Formula  Case  Method  Remark  Lower limit of the common logarithm of the W(110)-to-SiO2 uptake-rate ratio at 150 °C  Lower limit of the common logarithm of the W(110)-to-SiO2 uptake-rate ratio at 250 °C  Lower limit of the common logarithm of the W(110)-to-SiO2 uptake-rate ratio at 350 °C  Maximum log10 ratio of uptake rates, W(110) over SiO2, at 150 °C (upper bound)  Maximum log10 ratio of uptake rates, W(110) over SiO2, at 250 °C (upper bound)  Maximum log10 ratio of uptake rates, W(110) over SiO2, at 350 °C (upper bound)
clean W(110) surface versus an a-SiO2 surface with 4.1 OH groups per nm²  initial uptake of HfCl4 after the inhibitor C6H6 (100 Pa; a full layer wherever it stays), precursor at 10 Pa  transition-state theory on r2SCAN+rVV10 (no better than guessing on published processes)  this method missed its lab check on sticking probabilities; first steps on ideal surfaces, not a film's selectivity; one patch of a glass that a learned potential made; the limits are for a further step that takes 1 s or no time; the slab has a lower form; this approach missed its lab check on selectivity; uptake on W(110) is rough  -12.2  -13.3  -14.0  -0.3  -0.9  -1.5